TASK on r2SCAN+rVV10 geometries run on a shorted capacitor of polar (Pca21) Hf0.5Zr0.5O2 (001) between W(110) electrodes, 8 cation planes thick, ordered alloy, bcc W strained to fit the film, abrupt single-domain model, polarization counted from cubic fluorite, with 1/2 O removed and 1/2 N added for each outermost cation at its top interface, polarized away from the top interface (remark: not checked against measurements) finished: electric field across the film thickness (negative when opposing the polarisation) = 2.8 MV/cm